First-principles data

Compound  Symmetry  Case  Theory  Remark  Result
ABC-type thermal ALD of Ir on Ir(111) (A = Ir(Me-amd)(CO)2, B = O2, C = NH3)  -  doses: 10 Pa for 2 s then 100 Pa for 10 s then 100 Pa for 10 s, with 5 s purges, Me-amd: N,N'-dimethylacetamidinate  a mean-field microkinetic model on r²SCAN+rVV10//rev-vdW-DF2 (worse than guessing on published processes)  this model missed its lab check; the model has no sink for the precursor's carbon, so any that stays limits growth; no sign that the precursor is stable  top of the ALD temperature window over a 50 to 400 °C sweep 325 °C
one HF molecule on a freestanding h-BN monolayer with one hydrogen-passivated nanopore (a six-atom hexagon removed, 6 rim atoms, one H per rim atom)  -  -  r²SCAN+rVV10  -  vibrational zero-point correction to the saddle-point energy for permeation, measured from the free gas 0.062 eV
H-passivated Si(100)-2×1 surface made up of H–Si–Si–H dimers  -  band of the Si-Si stretch of Si bonded to C, two Cl and Si (mixed with the symmetric Si-Cl stretch of Cl bonded to Si; motion of the slab's own bonds; one mode per cell) at the reacting site after the step Si-H* + Si(nPr)Cl3 → Si-Si(nPr)Cl2* + HCl, 1.2 nm² cell  DFT (PBEsol)  the product may have lower forms  average bond length for the stretching mode 2.347 Å
vacuum-separated HfO2 (100) slab containing 8 cation planes and constructed from the tetragonal structure (space group P42/nmc)  -  indexed on a 3.6 × 3.6 × 5.2 Å cell, with 3 HCl taken up on each face per 37 Å² cell  PBEsol on r²SCAN+rVV10 geometries  not checked against measurements  E_surf (mean of both faces, relative to the crystal and free HCl at 0 K) -0.42 J/m2; energy with respect to the bulk monoclinic (P21/c) phase and isolated HCl at 0 K 12.9 meV per cation; energy of the uncleaved crystal above the bulk monoclinic phase (space group P21/c) 134.8 meV per cation
hydroxylated w-ZnO(0001) with a bridging OH coverage of 5.6 nm⁻²  -  Cl atom (in AlCl2; bonded to Al, and to Zn of the surface) of the adsorbed product of the step O-H* + AlCl3 → O-AlCl2* + HCl, coverage 0.92 per nm²  HSE06 ΔSCF on r²SCAN+rVV10 geometries  its lab check passed, but had no case like this; the slab has an unscreened polarization field; the slab's own field lowers the top's lines by roughly 0.2 eV against the substrate's; the product may have lower forms  Cl 2p3/2 core ionization energy (relative to the vacuum level of the surface with no adsorbate, calibrated using one experimental peak) 202.68 eV
InGaZnO4 in a low-density amorphous state at 4.75 g/cm³  -  O atom (bonded to 1 In, 1 Ga and 1 Zn; 2.95 Å from the defect) at an O vacancy (charge 0; the missing O was bonded to 1 In, 1 Ga and 1 Zn; nearest metals In at 1.5 Å, Zn at 1.7 Å, Ga at 2.7 Å, Zn at 2.9 Å and Zn at 3.5 Å)  r2SCAN meta-GGA  not checked against measurements; a learned potential made the glass; includes a lasting rearrangement of the glass; with the core hole its sign may differ  initial-state ΔBE(O 1s) vs. the O mean in the defect-free film -0.46 eV; defect-induced initial-state shift in the O 1s binding energy of the same atom -0.43 eV
amorphous In-Ga-Zn-O (In:Ga:Zn = 1:3:6)  -  O atom (neighbours Zn at 1.86 Å (which has 3 O), Ga at 1.89 Å (4 O), Zn at 1.95 Å (3 O), Zn at 2.17 Å (3 O); 2.7 Å from the defect) at an O vacancy (charge 0; the missing O was bonded to 1 Ga and 2 Zn; nearest metals Zn at 1.6 Å, Ga at 1.6 Å, Zn at 2.2 Å, Zn at 2.6 Å and Ga at 3.3 Å), 1 eV broadening, energy scale calibrated to ZnO's measured peak  LAK with a full core hole on r²SCAN geometries  such values missed their lab check; a learned potential made the glass  O K-edge absorption onset at a cross section of 0.25 Mb 532.33 eV; O K-edge absorption centroid position in the 528–548 eV window 539.03 eV; position of the 1st of 2 absorption peaks at the O K edge 534.9 eV; position of the 2nd of 2 oxygen K-edge absorption peaks 543.9 eV
Ba-doped monoclinic HfO2 (P21/c) with Ba on 3.12% of cation sites and charge-compensating vacancies on 1.56% of O sites  -  clamped to the polar phase's (111) plane at +3% biaxial strain, in its own lowest orientation, one quasi-random Hf31BaO63 cell  DFT-LDA  not checked against measurements  average clamped static dielectric constant 18.7; static κ normal to the film at fixed strain, with the long axis about 55° and the 2-fold axis about 55° off the film normal and the normal in the obtuse angle 19.3; tr(ε_∞)/3 5.09; lowest eigenvalue of the clamped static dielectric tensor 15.4; intermediate principal static dielectric constant at constant strain 19.8; largest principal static dielectric constant at fixed strain 21.0
HfAl  Cmcm  Hf-Al divacancy  r2SCAN meta-GGA  not checked against measurements; a lower path may exist  migration volume ΔV_m (∥ a) -2.9 Å3; Vineyard prefactor for migration along a 74 THz; absolute value of the saddle-point imaginary phonon frequency for diffusion along a 2.8 THz
gas-phase reaction MoO2Br2 + SiF(OSiH3)3 → MoO(OSi(OSiH3)3)Br2F  -  second reactant: a molecular model of a fluoride; surface modeled: silica  ωB97X-D3(BJ)  the new group bends back onto the metal, which a surface may not allow  Hirshfeld charge at the Mo center of the product 0.90 e; Si Hirshfeld charge (reaction site, product) 0.60 e
reaction Rh(Cp)* → Rh* + (Cp)* on Si-terminated MnP-type RhSi(011) (axes b < a < c)  -  -  rev-vdW-DF2  this method missed its lab check; DFT didn't follow the whole path  activation barrier relative to the adsorbed reactant 1.83 eV
adlayer of dmbd on Ru(10-11)  -  1.59 nm² cell, dmbd: 2,3-dimethylbutadiene  rev-vdW-DF2  -  WF at 2.5 per nm² 3.54 eV; mean Bader charge per adsorbate at 2.5 per nm² -0.53 e; WF at 3.2 per nm² 3.41 eV; mean Bader charge per adsorbate at 3.2 per nm² -0.53 e; WF at 3.8 per nm² 3.17 eV; mean Bader charge per adsorbate at 3.8 per nm² -0.54 e